formula & system & method & remark & initial-state In 1s core-level binding energy shift relative to the In average in the defect-free film [eV] & initial-state In 1s core-level shift (CLS) from the same atom's binding energy in the pristine structure [eV] \\
\hline
a-InGaZnO$_4$ at a low density of 4.75 g/cm³ & In atom (bonded to 5 O; 2.84 Å from the defect) at an O vacancy (charge +2; the missing O was bonded to 2 In and 1 Ga; nearest metals Ga at 2.0 Å, In at 2.4 Å, Zn at 2.8 Å, Ga at 2.8 Å and In at 2.8 Å) & r2SCAN meta-GGA & not checked against measurements; a learned potential made the glass; includes a lasting rearrangement of the glass; without the cell's charged background, about 0.2 eV higher per unit of positive charge; with the core hole its sign may differ & 0.38 & 0.59 \\
amorphous mixed oxide of indium, gallium and zinc in the atomic proportions 3:1:2 & In atom (bonded to 5 O; to 6 O without the defect; 3.60 Å from the defect) at an O vacancy holding one H (charge -1; as H on metal; the missing O was bonded to 1 In, 1 Ga and 2 Zn; nearest metals Zn at 1.9 Å, Ga at 1.9 Å, Zn at 2.4 Å, In at 3.2 Å and Ga at 3.4 Å) & r2SCAN meta-GGA & not checked against measurements; a learned potential made the glass; it may ionize in a larger cell; metals trap two of the electrons, and in HSE06 such forms are almost never as stable as charge +1; without the cell's charged background, about 0.2 eV higher per unit of positive charge; with the core hole its sign may differ & -0.19 & -0.19 \\
amorphous mixed oxide of indium, gallium and zinc in the atomic proportions 2:1:1 & In atom (bonded to 5 O; to 6 O without the defect; 2.52 Å from the defect) at an O vacancy (charge +2; the missing O was bonded to 4 In; nearest metals In at 2.1 Å, In at 2.5 Å, In at 2.6 Å, In at 2.7 Å and Zn at 3.6 Å) & r2SCAN meta-GGA & not checked against measurements; a learned potential made the glass; without the cell's charged background, about 0.2 eV higher per unit of positive charge; with the core hole its sign may differ & -0.21 & 0.05 \\
amorphous In2O3 & In atom (bonded to 6 O; 2.66 Å from the defect) at an O vacancy (charge +2; the missing O was bonded to 4 In; nearest metals In at 2.0 Å, In at 2.4 Å, In at 2.5 Å, In at 2.7 Å and In at 3.2 Å) & r2SCAN meta-GGA & not checked against measurements; a learned potential made the glass; includes a lasting rearrangement of the glass; without the cell's charged background, about 0.2 eV higher per unit of positive charge; with the core hole its sign may differ & 0.41 & 0.07 \\